Crystal; Symmetry; Case; experiment; Theory; Remark; Result
TiSi2C3; P3m1; -; -; TM; -; computed Eg^dir 1.237 eV
ordered Cd0.25Hg0.75Se0.25S0.5Te0.25; Cm; -; -; PET-MAD-S 1.6 (machine-learned potential); -; V/N 29.1 Å³ per atom
Ta3Mo5; Fmmm; lattice parameters set to W3Mo5 values; -; HSEsol; -; D(E) averaged from about 0.2 eV below to about 0.2 eV above EF 0.365 states/eV per atom
CsSnSb; R3m; -; -; PET-OMat-S+D3(BJ) (machine-learned potential); -; "arithmetic mean of the Voigt and Reuss shear moduli 13.26 GPa; VRH-averaged elastic modulus E 33.36 GPa; elastic tensor component C11 40.53 GPa; elastic tensor component C12 15.57 GPa; elastic tensor component C13 12.80 GPa; elastic tensor component C33 42.75 GPa"
GaPbIO6; P312; -; -; sX-LDA; -; computed band gap 2.89 eV
ordered AgAl0.5In0.5O2; C2/m; -; -; LDA (VWN); doubtful: it includes the strain energy of another functional's geometry; mixing energy relative to AgAlO2 and AgInO2 in the R-3m structure 53.17 meV per atom
V3Pd; Cmmm; -; V3Pd (A15, Pm-3n): band gap 0 eV (a metal, no gap); LDA (VWN); -; computed band gap 0.00 eV
MnTiF6; R-3; -; -; HSE06+BSE; -; "Eb (lowest direct exciton) 1.415 eV; lowest dipole-allowed exciton energy 2.208 eV"
PdAlTe4; C2/m; -0.8% biaxial strain in the (001) plane; -; DFT-HSE06; -; D(E) averaged from about 0.2 eV below to about 0.2 eV above EF 0.333 states/eV per atom
Ag2ZnSiO4; I-4; -; -; AM05; -; hole effective mass mh* harmonically averaged over directions 2.380 mₑ
MgInAlSe4; I-4; -; -; DFT-PBEsol; -; "lowest optical-branch frequency at the BZ center (negative for an imaginary mode) 67.59 1/cm; ⟨ε∞⟩ 6.238; n_avg (long-wavelength limit, mean over directions) 2.498; linear birefringence (e-ray index minus o-ray index) 0.038"
NaCdBi; F-43m; -; -; r2SCAN+D3(BJ); -; computed band gap 0.00 eV
ordered Sc2Hf0.5Ti0.5In3; I4/mmm; -; -; LDA+SOC; -; net spin moment 0.01 μ_B/atom
MgNbGa2; P4/mmm; -; -; DFT-PBEsol; -; formation energy per atom -0.20 eV/atom
GdGa3O6; R3; ε_[0001] = +1.2%, uniaxial; -; DFT-r2SCAN; without LO-TO splitting; top zone-centre optical mode 689 1/cm
ordered BeMgSe1.5Te0.5; R3m; -; -; DFT-PBEsol; -; computed band gap 1.02 eV